GeSb$_{2}$Te$_{4}$, freestanding sheet, bilayer, one layer rotated by 180°, Te directly above Te
functional: LDA
remark: doubtful
ionization energy: 4.24 eV

MgCdTe2 (space group P-4m2)
functional: PBEsol
cell volume per atom: 33.8 Å³ per atom

BiSbSTe$_{2}$, freestanding sheet, parallel bilayer, Te-on-S stacking
functional: PBE+D3(BJ)
remark: doubtful
ionization energy: 4.84 eV

Bi2SeTe2, sheet
functional: MS2
remark: doubtful
ionization energy: 6.00 eV

Hg2Zn2SeSTe2 (space group P3m1), 2 + 2 superlattice
functional: SevenNet-0 (machine-learned potential)
formation energy: -0.37 eV/atom

magnesium chloride (MgCl$_{2}$), freestanding sheet, bilayer, parallel stacking, Cl above subsurface Cl
functional: PBE+D3(BJ)
a-axis length: 3.625 Å
average nearest-neighbor distance ⟨d$_{NN}$⟩: 2.506 Å
vertical distance between the top and bottom atoms: 8.634 Å
distance between the centres of the two layers: 5.873 Å

FePdNiPt (space group P4/mmm), 1 + 1 superlattice
functional: PBEsol
density ρ: 13.17 g/cm³
average nearest-neighbor distance ⟨d$_{NN}$⟩: 2.577 Å
a-axis length: 3.779 Å
unit-cell edge length c: 7.345 Å
average bond length from Ni to its 12 closest atoms: 2.588 Å
average bond length from Pt to its 12 closest atoms: 2.709 Å

Ta4Se7S (space group Cm)
functional: PBE+D3(BJ)
cell volume per atom: 21.2 Å³ per atom

CdZnSeS (space group P-4m2), 4 + 4 superlattice
functional: r2SCAN
electron band mass: 0.13 m₀

magnesium cadmium zinc sulfide (MgCdZn$_{2}$S$_{4}$) (space group P3m1), SL with (m, n) = (1, 1)
functional: PBEsol
cell volume per atom: 21.3 Å³ per atom

cadmium iodide (CdI$_{2}$), freestanding sheet, bilayer, 180° twist, I above subsurface I
functional: r2SCAN
electron affinity χ: 3.83 eV

BiScSe$_{2}$Te, freestanding sheet, bilayer, parallel stacking, Te above subsurface Se
functional: PBE+D3(BJ)
remark: doubtful
ionization energy: 3.91 eV

CaMg$_{2}$Bi$_{2}$ intermetallic (space group P$\bar{3}$m1)
functional: HSE06@PBE
theoretical bandgap: 1.14 eV

InNb3 (space group Pm-3n)
functional: LAK
remark: doubtful: the average over energy may be far from the value at the Fermi level itself, and can even change the other way
average DOS within approximately ±0.4 eV of the Fermi level: 1.196 states/eV per atom

CoI2, sheet, two layers, turned 180°, I over I
functional: rev-vdW-DF2
a-axis length: 3.828 Å
average nearest-neighbor distance ⟨d$_{NN}$⟩: 2.647 Å
vertical distance between the top and bottom atoms: 9.803 Å
distance between the centres of the two layers: 6.891 Å

TiClF (space group P63/mmc)
functional: PBE
average DOS within approximately ±0.4 eV of the Fermi level: 0.698 states/eV per atom
degree of spin polarisation around E$_{F}$: 52.84 %
largest local magnetic moment (spin contribution): 0.618 μ_B

Li4In2SbAs (space group P4/mmm), 1 + 1 superlattice
functional: PBEsol
density ρ: 5.075 g/cm³
average nearest-neighbor distance ⟨d$_{NN}$⟩: 2.859 Å
a-axis length: 4.597 Å
unit-cell edge length c: 7.032 Å
average bond length from Sb to its 8 closest atoms: 2.823 Å
average bond length from As to its 8 closest atoms: 2.823 Å

VHfCN (space group P4/mmm)
functional: PBEsol
remark: doubtful
formation energy: -1.01 eV/atom

Ni$_{2}$Ti$_{2}$SiGe (space group R3m), SL with (m, n) = (2, 2)
functional: PBEsol
density ρ: 6.083 g/cm³
average nearest-neighbor distance ⟨d$_{NN}$⟩: 2.390 Å
a-axis length: 3.927 Å
unit-cell edge length c: 38.49 Å
average bond length from Si to its 4 closest atoms: 2.393 Å
average bond length from Ge to its 4 closest atoms: 2.417 Å

gallium aluminum antimonide (GaAlSb$_{2}$) (space group P$\bar{4}$m2)
functional: LAK
cell volume per atom: 30.7 Å³ per atom

BaSrCl4 (space group P4/mmm), 1 + 1 superlattice
functional: r2SCAN
cell volume per atom: 30.7 Å³ per atom

InGaSe2, sheet, two layers, parallel, Se over Se
functional: r2SCAN+D3(BJ)
theoretical lowest direct band-gap energy E$_{dir}$: 1.649 eV

AlInGa2Sb4 (space group P-4m2, tetragonal), 2 + 2 superlattice
functional: PET-OMat-S (machine-learned potential)
formation energy: -0.12 eV/atom

zirconium nickel platinum germanide (Zr$_{2}$NiPtGe$_{2}$) (space group P$\bar{4}$m2), SL with (m, n) = (3, 3)
functional: PET-OMat-S (machine-learned potential)
cell volume per atom: 18.5 Å³ per atom